DFT results

Zr2VAl3 in R-3m, +1.2% uniaxial strain along [0001] by HSE12s → volume 18 Å³/atom
Cu2InAlSe4 in I-4, +1.5% biaxial strain in the (001) plane by HSE06 → volume 24 Å³/atom
ordered Ge0.25Sn0.5Si0.25 in Cm, monoclinic by HISS → volume 29 Å³/atom
IrSb2 in Fm-3m, cubic by MS0 → volume 22 Å³/atom
YZrZn4 in F-43m, cubic by PET-MAD-S 1.6 (machine-learned potential) → volume 17 Å³/atom
MnAlSi in I4mm, tetragonal by PBEsol → volume 12 Å³/atom
Pt2CoAl3 in P4/mmm, tetragonal, +0.75% uniaxial strain parallel to [110] by r2SCAN → volume 13 Å³/atom
Sr2ThLi2Se5 in C2/m by r2SCAN → volume 26 Å³/atom
Mg5PdZn in P4/mmm, tetragonal by PET-OMat-S (machine-learned potential) → volume 20 Å³/atom
LuInSe2 in R3m, rhombohedral by N12 → volume 27 Å³/atom
CuGaSeTe in Cc, monoclinic by HSE06 → volume 25 Å³/atom
BaSi4O9 in P-6c2, hexagonal by SevenNet-0 (machine-learned potential) → volume 13 Å³/atom